Relaxed structures from a DFT study of SiH3Cl adsorbed on Si-terminated tetragonal MoSi2(112) precovered with 2.4 (CH3)3CN per nm²

They can include metastable forms and reference structures, such as a clean host or a free molecule. Learned potentials proposed many of the starting structures, and made any amorphous part.

A slab (C16ClH39Mo32N4Si81), relaxed in rev-vdW-DF2 with the first 64 atoms held:
173
Lattice="12.8556 0 0 -0.0108 12.8556 0 0 0 27.5" pbc="T T F"
Si 0.033 0.033 6
Si 6.461 0.033 6
Si 3.244 3.247 6
Si 9.672 3.247 6
Si 0.028 6.461 6
Si 6.456 6.461 6
Si 3.239 9.675 6
Si 9.667 9.675 6
Si 4.03 0.817 6.673
Si 10.458 0.817 6.673
Si 0.814 4.031 6.673
Si 7.242 4.031 6.673
Si 4.025 7.245 6.673
Si 10.453 7.245 6.673
Si 0.808 10.459 6.673
Si 7.236 10.459 6.673
Mo 1.63 1.631 7.321
Mo 8.058 1.631 7.321
Mo 4.841 4.845 7.321
Mo 11.269 4.845 7.321
Mo 1.624 8.059 7.321
Mo 8.052 8.059 7.321
Mo 4.836 11.273 7.321
Mo 11.263 11.273 7.321
Si 5.657 2.445 7.968
Si 12.085 2.445 7.968
Si 2.44 5.659 7.968
Si 8.868 5.659 7.968
Si 5.652 8.873 7.968
Si 12.079 8.873 7.968
Si 2.435 12.087 7.968
Si 8.863 12.087 7.968
Si 0.015 0.015 8.641
Si 6.443 0.015 8.641
Si 3.226 3.229 8.641
Si 9.654 3.229 8.641
Si 0.01 6.443 8.641
Si 6.438 6.443 8.641
Si 3.221 9.657 8.641
Si 9.649 9.657 8.641
Mo 4.042 0.829 9.289
Mo 10.47 0.829 9.289
Mo 0.826 4.043 9.289
Mo 7.253 4.043 9.289
Mo 4.037 7.257 9.289
Mo 10.465 7.257 9.289
Mo 0.82 10.471 9.289
Mo 7.248 10.471 9.289
Si 1.642 1.643 9.937
Si 8.069 1.643 9.937
Si 4.853 4.857 9.937
Si 11.281 4.857 9.937
Si 1.636 8.071 9.937
Si 8.064 8.071 9.937
Si 4.847 11.285 9.937
Si 11.275 11.285 9.937
Si 5.639 2.427 10.609
Si 12.066 2.427 10.609
Si 2.422 5.641 10.609
Si 8.85 5.641 10.609
Si 5.633 8.855 10.609
Si 12.061 8.855 10.609
Si 2.417 12.069 10.609
Si 8.845 12.069 10.609
Mo 0.022 0.019 11.291
Mo 6.45 0.019 11.291
Mo 3.232 3.233 11.285
Mo 9.659 3.232 11.286
Mo 0.017 6.447 11.291
Mo 6.445 6.447 11.29
Mo 3.226 9.66 11.284
Mo 9.654 9.66 11.285
Si 4.026 0.802 11.861
Si 10.454 0.803 11.866
Si 0.811 4.041 11.881
Si 7.239 4.041 11.881
Si 4.021 7.229 11.861
Si 10.449 7.229 11.861
Si 0.804 10.47 11.879
Si 7.233 10.47 11.879
Si 1.63 1.592 12.637
Si 8.058 1.592 12.636
Si 1.624 8.02 12.635
Si 8.052 8.02 12.635
Si 4.801 4.842 12.7
Si 11.229 4.841 12.7
Si 4.796 11.27 12.699
Si 11.225 11.272 12.7
Mo 5.638 2.425 13.162
Mo 12.066 2.426 13.161
Mo 2.408 5.623 13.193
Mo 8.837 5.623 13.193
Mo 5.631 8.852 13.161
Mo 12.059 8.853 13.161
Mo 2.405 12.05 13.191
Mo 8.83 12.05 13.191
Si 6.261 0.075 13.858
Si 12.689 0.075 13.863
Si 3.255 3.223 13.89
Si 9.687 3.22 13.892
Si 6.254 6.501 13.856
Si 12.682 6.504 13.857
Si 3.252 9.649 13.888
Si 9.68 9.653 13.889
Si 3.951 0.841 14.375
Si 10.384 0.831 14.388
Si 0.921 3.784 14.375
Si 7.354 3.783 14.373
Si 3.948 7.265 14.378
Si 10.37 7.272 14.376
Si 0.922 10.209 14.368
Si 7.347 10.21 14.367
N 0.885 5.529 14.941
N 7.312 5.528 14.941
N 0.886 11.95 14.94
N 7.307 11.953 14.943
H 2.104 1.216 16.237
H 8.486 7.67 16.228
H 8.517 1.214 16.253
H 2.112 7.638 16.258
H 0.343 7.877 16.348
H 0.336 1.428 16.35
H 6.749 1.43 16.361
C 0.972 5.788 16.439
C 7.403 5.791 16.436
H 6.715 7.862 16.363
C 0.989 12.205 16.436
C 7.397 12.203 16.439
H 3.076 5.23 16.539
H 9.522 5.291 16.523
H 3.103 11.687 16.51
H 9.512 11.684 16.535
C 1.189 0.838 16.72
C 7.598 0.836 16.731
H 5.235 5.861 16.67
H 11.665 5.932 16.667
C 1.183 7.274 16.726
C 7.579 7.282 16.719
H 5.232 12.306 16.672
H 11.678 12.284 16.669
H 12.303 4.273 16.835
H 1.956 3.892 16.918
H 8.439 3.924 16.898
H 5.93 4.23 16.874
H 2.016 10.328 16.901
H 8.418 10.321 16.892
H 5.899 10.661 16.857
H 12.365 10.652 16.878
C 2.126 4.977 17.031
C 8.582 5.012 17.019
C 2.165 11.416 17.014
C 8.566 11.406 17.023
C 6.094 5.301 17.074
C 12.5 5.333 17.062
C 6.08 11.727 17.071
C 12.534 11.723 17.077
H 10.863 2.22 17.286
H 1.277 1.002 17.805
H 7.672 0.989 17.82
H 1.26 7.43 17.814
H 7.679 7.441 17.805
H 2.213 5.191 18.107
H 8.67 5.224 18.096
H 2.261 11.635 18.088
H 8.649 11.608 18.101
H 6.123 5.454 18.164
H 12.531 5.455 18.156
H 6.11 11.866 18.163
H 12.566 11.876 18.167
Si 10.624 1.991 18.738
H 10.375 0.551 19.012
H 9.489 2.815 19.231
Cl 12.323 2.552 19.791

A slab (C16ClH39Mo32N4Si81), relaxed in rev-vdW-DF2 with the first 64 atoms held:
173
Lattice="12.8556 0 0 -0.0108 12.8556 0 0 0 27.5" pbc="T T F"
Si 0.033 0.033 6
Si 6.461 0.033 6
Si 3.244 3.247 6
Si 9.672 3.247 6
Si 0.028 6.461 6
Si 6.456 6.461 6
Si 3.239 9.675 6
Si 9.667 9.675 6
Si 4.03 0.817 6.673
Si 10.458 0.817 6.673
Si 0.814 4.031 6.673
Si 7.242 4.031 6.673
Si 4.025 7.245 6.673
Si 10.453 7.245 6.673
Si 0.808 10.459 6.673
Si 7.236 10.459 6.673
Mo 1.63 1.631 7.321
Mo 8.058 1.631 7.321
Mo 4.841 4.845 7.321
Mo 11.269 4.845 7.321
Mo 1.624 8.059 7.321
Mo 8.052 8.059 7.321
Mo 4.836 11.273 7.321
Mo 11.263 11.273 7.321
Si 5.657 2.445 7.968
Si 12.085 2.445 7.968
Si 2.44 5.659 7.968
Si 8.868 5.659 7.968
Si 5.652 8.873 7.968
Si 12.079 8.873 7.968
Si 2.435 12.087 7.968
Si 8.863 12.087 7.968
Si 0.015 0.015 8.641
Si 6.443 0.015 8.641
Si 3.226 3.229 8.641
Si 9.654 3.229 8.641
Si 0.01 6.443 8.641
Si 6.438 6.443 8.641
Si 3.221 9.657 8.641
Si 9.649 9.657 8.641
Mo 4.042 0.829 9.289
Mo 10.47 0.829 9.289
Mo 0.826 4.043 9.289
Mo 7.253 4.043 9.289
Mo 4.037 7.257 9.289
Mo 10.465 7.257 9.289
Mo 0.82 10.471 9.289
Mo 7.248 10.471 9.289
Si 1.642 1.643 9.937
Si 8.069 1.643 9.937
Si 4.853 4.857 9.937
Si 11.281 4.857 9.937
Si 1.636 8.071 9.937
Si 8.064 8.071 9.937
Si 4.847 11.285 9.937
Si 11.275 11.285 9.937
Si 5.639 2.427 10.609
Si 12.066 2.427 10.609
Si 2.422 5.641 10.609
Si 8.85 5.641 10.609
Si 5.633 8.855 10.609
Si 12.061 8.855 10.609
Si 2.417 12.069 10.609
Si 8.845 12.069 10.609
Mo 0.021 0.019 11.291
Mo 6.45 0.019 11.291
Mo 3.231 3.232 11.286
Mo 9.659 3.233 11.285
Mo 0.017 6.447 11.29
Mo 6.444 6.446 11.291
Mo 3.226 9.66 11.285
Mo 9.654 9.659 11.284
Si 4.026 0.803 11.869
Si 10.454 0.803 11.864
Si 0.811 4.041 11.881
Si 7.239 4.041 11.882
Si 4.021 7.229 11.86
Si 10.449 7.229 11.862
Si 0.805 10.47 11.88
Si 7.232 10.47 11.878
Si 1.63 1.592 12.637
Si 8.057 1.592 12.636
Si 1.624 8.02 12.635
Si 8.052 8.019 12.634
Si 4.801 4.841 12.701
Si 11.229 4.842 12.699
Si 4.795 11.271 12.7
Si 11.224 11.27 12.697
Mo 5.639 2.425 13.161
Mo 12.065 2.426 13.161
Mo 2.409 5.623 13.192
Mo 8.836 5.623 13.193
Mo 5.632 8.852 13.16
Mo 12.059 8.852 13.16
Mo 2.401 12.051 13.191
Mo 8.834 12.05 13.19
Si 6.259 0.072 13.863
Si 12.686 0.077 13.859
Si 3.259 3.218 13.891
Si 9.684 3.224 13.89
Si 6.255 6.503 13.858
Si 12.682 6.502 13.856
Si 9.682 9.649 13.887
Si 3.252 9.654 13.89
Si 3.956 0.83 14.395
Si 10.373 0.847 14.383
Si 0.926 3.784 14.373
Si 7.349 3.782 14.375
Si 3.942 7.273 14.374
Si 10.377 7.264 14.379
Si 0.918 10.212 14.368
Si 7.352 10.206 14.362
N 0.885 5.529 14.939
N 7.313 5.529 14.943
N 7.313 11.947 14.938
N 0.875 11.954 14.943
H 2.052 1.235 16.237
H 8.465 1.235 16.243
H 8.526 7.648 16.249
H 2.055 7.678 16.22
H 0.282 1.424 16.367
H 6.693 1.393 16.377
C 0.984 5.792 16.434
C 7.407 5.787 16.439
H 0.284 7.861 16.365
H 6.756 7.869 16.355
C 0.962 12.209 16.44
C 7.409 12.188 16.435
H 9.517 5.248 16.527
H 3.103 5.298 16.498
H 3.081 11.715 16.533
H 9.536 11.73 16.507
C 1.146 0.845 16.727
C 7.567 0.825 16.733
H 5.242 5.908 16.682
H 11.673 5.854 16.683
C 1.153 7.285 16.716
C 7.605 7.275 16.726
H 5.241 12.2 16.668
H 11.652 12.285 16.668
H 5.898 4.257 16.842
H 2.029 3.931 16.899
H 8.412 3.901 16.911
H 12.377 4.224 16.88
H 2.005 10.34 16.9
H 8.488 10.337 16.882
H 5.976 10.588 16.858
H 12.34 10.649 16.867
C 2.17 5.02 17.008
C 8.572 4.987 17.025
C 2.14 11.428 17.025
C 8.606 11.427 17.007
C 6.088 5.318 17.071
C 12.537 5.296 17.08
C 6.114 11.66 17.07
C 12.507 11.719 17.072
H 4.152 2.38 17.356
H 1.236 1.005 17.813
H 7.669 0.977 17.82
H 1.26 7.443 17.801
H 7.69 7.432 17.812
H 2.27 5.236 18.082
H 8.665 5.204 18.1
H 2.223 11.637 18.102
H 8.697 11.636 18.084
H 6.123 5.444 18.164
H 12.575 5.446 18.17
H 6.14 11.799 18.162
H 12.534 11.868 18.163
Si 4.372 1.977 18.772
H 4.229 0.507 18.932
H 5.706 2.43 19.25
Cl 2.926 2.871 19.962

A slab (C16ClH39Mo32N4Si81), relaxed in rev-vdW-DF2 with the first 64 atoms held:
173
Lattice="12.8556 0 0 -0.0108 12.8556 0 0 0 27.5" pbc="T T F"
Si 0.033 0.033 6
Si 6.461 0.033 6
Si 3.244 3.247 6
Si 9.672 3.247 6
Si 0.028 6.461 6
Si 6.456 6.461 6
Si 3.239 9.675 6
Si 9.667 9.675 6
Si 4.03 0.817 6.673
Si 10.458 0.817 6.673
Si 0.814 4.031 6.673
Si 7.242 4.031 6.673
Si 4.025 7.245 6.673
Si 10.453 7.245 6.673
Si 0.808 10.459 6.673
Si 7.236 10.459 6.673
Mo 1.63 1.631 7.321
Mo 8.058 1.631 7.321
Mo 4.841 4.845 7.321
Mo 11.269 4.845 7.321
Mo 1.624 8.059 7.321
Mo 8.052 8.059 7.321
Mo 4.836 11.273 7.321
Mo 11.263 11.273 7.321
Si 5.657 2.445 7.968
Si 12.085 2.445 7.968
Si 2.44 5.659 7.968
Si 8.868 5.659 7.968
Si 5.652 8.873 7.968
Si 12.079 8.873 7.968
Si 2.435 12.087 7.968
Si 8.863 12.087 7.968
Si 0.015 0.015 8.641
Si 6.443 0.015 8.641
Si 3.226 3.229 8.641
Si 9.654 3.229 8.641
Si 0.01 6.443 8.641
Si 6.438 6.443 8.641
Si 3.221 9.657 8.641
Si 9.649 9.657 8.641
Mo 4.042 0.829 9.289
Mo 10.47 0.829 9.289
Mo 0.826 4.043 9.289
Mo 7.253 4.043 9.289
Mo 4.037 7.257 9.289
Mo 10.465 7.257 9.289
Mo 0.82 10.471 9.289
Mo 7.248 10.471 9.289
Si 1.642 1.643 9.937
Si 8.069 1.643 9.937
Si 4.853 4.857 9.937
Si 11.281 4.857 9.937
Si 1.636 8.071 9.937
Si 8.064 8.071 9.937
Si 4.847 11.285 9.937
Si 11.275 11.285 9.937
Si 5.639 2.427 10.609
Si 12.066 2.427 10.609
Si 2.422 5.641 10.609
Si 8.85 5.641 10.609
Si 5.633 8.855 10.609
Si 12.061 8.855 10.609
Si 2.417 12.069 10.609
Si 8.845 12.069 10.609
Mo 0.022 0.019 11.29
Mo 6.45 0.019 11.29
Mo 3.231 3.232 11.284
Mo 9.659 3.232 11.285
Mo 0.016 6.447 11.293
Mo 6.444 6.446 11.29
Mo 3.226 9.66 11.285
Mo 9.654 9.66 11.287
Si 4.026 0.802 11.862
Si 10.454 0.802 11.862
Si 0.81 4.042 11.879
Si 7.238 4.041 11.88
Si 4.02 7.231 11.863
Si 10.449 7.23 11.863
Si 0.805 10.469 11.882
Si 7.233 10.47 11.88
Si 1.63 1.591 12.634
Si 8.058 1.592 12.635
Si 1.624 8.02 12.637
Si 8.051 8.02 12.635
Si 4.801 4.841 12.697
Si 11.229 4.843 12.7
Si 4.796 11.27 12.7
Si 11.224 11.27 12.7
Mo 5.638 2.424 13.16
Mo 12.065 2.425 13.16
Mo 2.41 5.622 13.19
Mo 8.835 5.623 13.192
Mo 5.632 8.853 13.16
Mo 12.061 8.854 13.162
Mo 2.404 12.051 13.193
Mo 8.831 12.051 13.193
Si 6.261 0.074 13.858
Si 12.686 0.075 13.856
Si 3.258 3.221 13.887
Si 9.685 3.224 13.889
Si 6.254 6.501 13.856
Si 12.684 6.503 13.865
Si 3.25 9.649 13.889
Si 9.681 9.652 13.894
Si 3.955 0.836 14.38
Si 10.377 0.842 14.379
Si 0.927 3.78 14.365
Si 7.353 3.78 14.371
Si 3.948 7.266 14.381
Si 10.371 7.269 14.379
Si 0.917 10.212 14.375
Si 7.347 10.211 14.372
N 0.891 5.521 14.941
N 7.309 5.523 14.94
N 0.881 11.96 14.941
N 7.307 11.954 14.943
H 2.124 1.216 16.25
H 8.51 1.227 16.242
H 2.098 7.636 16.236
H 8.394 7.708 16.179
H 0.356 1.459 16.34
H 6.74 1.435 16.362
C 0.995 5.769 16.437
C 7.401 5.787 16.435
H 0.328 7.849 16.375
H 6.624 7.826 16.383
C 0.97 12.224 16.435
C 7.397 12.212 16.439
H 3.11 5.252 16.507
H 9.536 5.365 16.515
H 3.072 11.662 16.539
H 9.511 11.688 16.529
C 7.596 0.846 16.725
C 1.195 0.855 16.719
H 5.234 5.782 16.668
H 11.684 5.847 16.677
C 1.187 7.257 16.726
C 7.525 7.285 16.709
H 5.23 12.305 16.669
H 11.66 12.37 16.655
H 12.294 10.715 16.847
H 2.024 3.89 16.892
H 8.509 3.957 16.895
H 5.985 4.179 16.896
H 12.375 4.213 16.875
H 1.951 10.328 16.92
H 8.416 10.333 16.908
H 5.907 10.665 16.865
C 2.172 4.977 17.01
C 8.608 5.049 17.015
C 2.121 11.412 17.031
C 8.566 11.419 17.024
C 6.111 5.258 17.08
C 12.541 5.284 17.077
C 6.081 11.733 17.072
C 12.496 11.777 17.06
H 1.273 1.014 17.806
H 7.688 1.004 17.812
H 1.292 7.409 17.812
H 7.663 7.455 17.788
H 2.27 5.191 18.085
H 8.694 5.268 18.09
Cl 10.663 8.482 18.11
H 2.211 11.632 18.107
H 8.657 11.632 18.101
H 6.135 5.428 18.168
H 12.571 5.435 18.167
H 6.11 11.88 18.163
H 12.523 11.925 18.151
H 0.304 9.297 19.365
Si 11.733 9.136 19.754
H 11.167 10.436 20.202
H 11.604 8.117 20.83
